Calculated properties

Crystal  Space group  System  Theory  Remark  Result
AlGa$_{2}$P$_{2}$Sb  I-4m2, no. 119  under an applied pressure of 4.5 GPa  r²SCAN  without LO-TO splitting  highest phonon wavenumber at q = 0 (without LO–TO splitting) 447 cm⁻¹
BaGaLiNi  R3m, no. 160  -  GGA-PBEsol  -  calculated band-gap energy 0.00 eV
HfNbRuZn  I4/mmm, no. 139  -  HISS  -  near-Fermi-level density of states (DOS, window half-width ≈ 0.2 eV) 0.453 states/eV per atom
AlNi2Cu3  P6/mmm  -  AM05  -  heat of formation 0.00 eV/atom
LaNbSi$_{3}$  P6$_{3}$/mmc, no. 194  -  TPSS  -  near-Fermi-level density of states (DOS, window half-width ≈ 0.2 eV) 0.476 states/eV per atom
FPtSr  R-3m, no. 166  -  GGA-PBEsol  -  elastic tensor component C$_{44}$ 23.49 GPa; ν$_{H}$ 0.334; polycrystalline longitudinal sound velocity 3.952 km s⁻¹; S-wave velocity of the polycrystalline material 1.972 km s⁻¹; Debye characteristic temperature from elastic data 241.4 K
AgBiOSe  P4/nmm, no. 129  -  HSE06  -  calculated minimum direct band gap 1.320 eV
Al5P2As3  Imm2  -  vdW-DF-C09  doubtful  electron effective mass m* 0.33 m0